Hf₂ZrCo (space group Cmc2₁, No. 36) (under uniaxial strain of -2.4% in the [100] direction, other dimensions fixed) was studied in DFT (PBEsol), where its density of states within about 0.2 eV of the Fermi level equals 1.066 states/eV per atom, its energy relative to the unstrained cell equals 6.240 meV/atom and its uniaxial stress, positive in tension equals -4.810 GPa.

Within DFT (r2SCAN), NbW₂Pt₂Al₄ (space group C222, No. 21) (pressure: 4 GPa) is found to have a density of states within about 0.2 eV of the Fermi level of 0.628 states/eV per atom.

MnCoLiAu₆ (space group Cm, No. 8) was studied in DFT (PBEsol), where its density of states within about 0.2 eV of the Fermi level equals 0.743 states/eV per atom, its spin polarisation near the Fermi level equals -61.91 % and its largest spin moment on one atom equals 3.970 μB.

Within OFR2, Cs2TaCl4I2 (space group I4/mmm) is found to have a density of states within about 0.2 eV of the Fermi level of 1.062 states/eV per atom.

Sr2Pd4As3 (space group I-4m2) (at 2 GPa) was studied in DFT (PBEsol), where its density of states within about 0.2 eV of the Fermi level equals 0.468 states/eV per atom.

HfPdGa (space group P6̄2m, No. 189) was studied in AM05 (remark: doubtful), where its density of states within about 0.2 eV of the Fermi level equals 0.388 states/eV per atom.

C15 NbCo2 (space group Fd-3m) (-3.6% uniaxial strain along [111], other dimensions held) was studied in r²SCAN-L, where its density of states within about 0.2 eV of the Fermi level equals 1.517 states/eV per atom, its energy relative to the unstrained cell equals 24.94 meV/atom and its uniaxial stress, positive in tension equals -17.63 GPa.

Within DFT (PBEsol), Ge₅SiC₄ (space group Imm2, No. 44) (pressure: 3 GPa) is found to have a density of states within about 0.2 eV of the Fermi level of 0.268 states/eV per atom.

Zr₆GaSi (space group P6̄m2, No. 187) was studied in DFT (r2SCAN), where its density of states within about 0.2 eV of the Fermi level equals 0.587 states/eV per atom.

ScCuPb (space group P-62m) (-0.8% biaxial strain in the (10-10) plane) was studied in DFT (PBEsol), where its density of states within about 0.2 eV of the Fermi level equals 0.200 states/eV per atom, its energy relative to the unstrained cell equals 1.295 meV/atom and its mean in-plane stress, positive in tension equals -1.223 GPa.

Within hybrid DFT (HSE06), Ir₃Co₄ (space group Imm2, No. 44) (remark: not the ground state) is found to have a density of states within about 0.2 eV of the Fermi level of 0.499 states/eV per atom, a spin polarisation near the Fermi level of -14.45 % and a largest spin moment on one atom of 2.244 μB.

Within WC, Ti₃Te (space group Pm3̄n, No. 223) (under uniaxial strain of +2% in the [001] direction, other dimensions fixed) is found to have a density of states within about 0.2 eV of the Fermi level of 1.549 states/eV per atom.

TaTiCo₂ (space group P2₁/m, No. 11) was studied in DFT (r2SCAN), where its density of states within about 0.2 eV of the Fermi level equals 0.714 states/eV per atom.

Within DFT (r2SCAN), Bi2Te3-type In2Te3 (space group R-3m) (at 2 GPa) is found to have a density of states within about 0.2 eV of the Fermi level of 0.213 states/eV per atom.

Within hybrid DFT (HSE06), TiTaCo₃Ir (space group R3m, No. 160) is found to have a density of states within about 0.2 eV of the Fermi level of 0.513 states/eV per atom, a spin polarisation near the Fermi level of 19.07 % and a largest spin moment on one atom of 2.025 μB.

Fe₃Pt (space group P2/m, No. 10) was studied in hybrid DFT (HSE06), where its density of states within about 0.2 eV of the Fermi level equals 0.321 states/eV per atom, its spin polarisation near the Fermi level equals -31.98 % and its largest spin moment on one atom equals 3.126 μB. Experimentally, Fe3Pt (ordered fcc, Pm-3m) has an ordered moment of 2.7 μB (for Fe).